* MoAs₂ (010) (space group C2/m), film thickness 4.9 Å: DFT-HSE06 theoretical bandgap 0.0 eV; vs expt.: bulk MoAs2 (C2/m): band gap 0 eV (a metal, no gap)
* Ti2Pd2In (space group P4/mbm): DFT-PBEsol density of states within about 0.2 eV of the Fermi energy 0.877 states/eV per atom, modulus of rigidity (Hill average) 48.73 GPa, isotropic Young's modulus in the Voigt–Reuss–Hill (VRH) scheme 131.8 GPa, elastic modulus C11 215.9 GPa, elastic modulus C12 120.2 GPa, elastic modulus C13 126.3 GPa
* ordered BeSn₀.₅Si₀.₅As₂ (space group I-4), Ga at the Be position (GaBe) (site 2 of 2), 1 of 10 replaced: SevenNet-l3i5 (machine-learned potential) substitution energy 0.0 eV
* Y₆AlSb₂ (10-10) (space group P-62m), film thickness 21.2 Å: PET-OMAD-S (machine-learned potential) surface energy per unit area 0.9 J m-2
* Co₅PtAl₆ (space group Cmmm), neutral Al-on-Co antisite (AlCo) (site 3 of 3), 36-atom host supercell: DFT-r2SCAN density of states within about 0.4 eV of the Fermi energy 0.322 states/eV per atom, spin polarization near the Fermi level 34.09 %, net spin magnetization integrated over the cell 8.029 Bohr magnetons, maximum site-projected spin moment 0.877 Bohr magnetons
* HfS₂Cl₂ (space group C2/m): MACE-MPA-0 (machine-learned potential) (remark: doubtful: it includes the strain energy of another functional's geometry) heat of formation -1.4 eV per atom
* Pb₃Sn₃S₄Se₂ (space group P3m1), neutral Se vacancy defect (VSe) (next to 3 Pb and 3 Sn), 36-atom simulation cell, with respect to the elemental phases: PET-OMat-S (machine-learned potential) formation energy E_f 2.0 eV
* Ti6CoCu5 (space group C2/m), (001) surface, 18.9 Å film: DFT-PBEsol average distance from each atom to its closest neighbor 2.503 Å, film thickness t from the outermost nuclear positions 16.80 Å, shortest interatomic distance 2.313 Å